r2SCAN run on Re solute at the Σ11 (332)/[1-10] symmetrical tilt grain boundary of bcc Mo, substituting for Mo 2.5 Å from the boundary plane, one solute atom per 0.93 nm² (remark: this method missed its lab check) finished: segregation energy ΔE_seg from a bulk Mo substitutional site (negative if bound) = -0.13 eV